We ran PET-OMat-S (machine-learned potential) on Ni2Cu7 [P-62m] and found that its enthalpy of formation is 0.06 eV per atom.

We ran OFR2 on V2MoB4 [Immm] (remark: doubtful: it includes the strain energy of another functional's geometry) and found that its enthalpy of formation is -0.68 eV per atom.

When Y<sub>2</sub>Ti<sub>2</sub>Ga<sub>2</sub>B [C2/m] is calculated with r²SCAN, the enthalpy of formation is -0.42 eV per atom.

We ran PBEsol on NiPt<sub>7</sub>Al<sub>4</sub> [Pm] and found that its enthalpy of formation is -0.83 eV per atom.

When Sr2Cu2SbAs [Imma] is calculated with r²SCAN, the enthalpy of formation is -0.76 eV per atom.

When Ir3CuAl4 [P4/mmm] is calculated with PBEsol, the enthalpy of formation is -0.76 eV per atom.

When Ta<sub>3</sub>NbSi<sub>3</sub> [Cmcm] is calculated with r²SCAN, the enthalpy of formation is -0.33 eV per atom.

We ran PBEsol on Cu<sub>2</sub>ZnIn<sub>2</sub>Se<sub>5</sub> [Cm] and found that its enthalpy of formation is -0.45 eV per atom.

We ran mBEEF on HfTiMoNi [F-43m] (remark: doubtful: it includes the strain energy of another functional's geometry) and found that its enthalpy of formation is -0.28 eV per atom.

We ran r²SCAN on Ca3Pd4Sn2 [C2/m] and found that its enthalpy of formation is -0.78 eV per atom.

We ran r2SCAN+D3(BJ) on Hf2ZrS4Se2 [C2] and found that its enthalpy of formation is -1.78 eV per atom.

When Mo<sub>3</sub>Ru<sub>5</sub> [P-6m2] is calculated with PET-MAD-S 1.6 (machine-learned potential), the enthalpy of formation is 0.07 eV per atom.

When Zn<sub>4</sub>As<sub>5</sub>P<sub>3</sub> [P1] is calculated with r²SCAN, the enthalpy of formation is -0.24 eV per atom.

We ran r²SCAN on Hf<sub>2</sub>ZrTi<sub>7</sub>Zn<sub>10</sub> [I4mm] and found that its enthalpy of formation is -0.24 eV per atom.

When Hf<sub>2</sub>TiSe<sub>6</sub> [P-31m] is calculated with rVV10, the enthalpy of formation is -1.20 eV per atom.

We ran HSE06 on TaRhNiZn [I-4m2] (remark: doubtful: it includes the strain energy of another functional's geometry) and found that its enthalpy of formation is -0.50 eV per atom.

When Li<sub>4</sub>CaSb<sub>2</sub> [R-3m] is calculated with PBEsol, the enthalpy of formation is -0.78 eV per atom.

When Sc<sub>4</sub>Pd<sub>2</sub>Al [R-3m] is calculated with r²SCAN, the enthalpy of formation is -0.63 eV per atom.

We ran PET-OMat-S (machine-learned potential) on Y4CoNi2Ga [Pmm2] and found that its enthalpy of formation is -0.41 eV per atom.

When CuCd<sub>2</sub>GaTe<sub>4</sub> [I-42m] is calculated with r2SCAN+D3(BJ) (remark: doubtful: it includes the strain energy of another functional's geometry), the enthalpy of formation is -0.39 eV per atom.

When BaSrPdAg3Ga4 [I212121] is calculated with r2SCAN+SOC (remark: doubtful: it includes the strain energy of another functional's geometry), the enthalpy of formation is -0.40 eV per atom.

We ran HSE06 on TiCu2F8 [P-3m1] (remark: doubtful: it includes the strain energy of another functional's geometry) and found that its enthalpy of formation is -2.51 eV per atom.

When Sn<sub>2</sub>Se<sub>3</sub> [Pnma] is calculated with r2SCAN+rVV10 (remark: doubtful: it includes the strain energy of another functional's geometry), the enthalpy of formation is -0.44 eV per atom.

We ran BLYP on pseudobrookite-type Sc<sub>2</sub>TiO<sub>5</sub> (remark: doubtful: it includes the strain energy of another functional's geometry) and found that its enthalpy of formation is -3.53 eV per atom.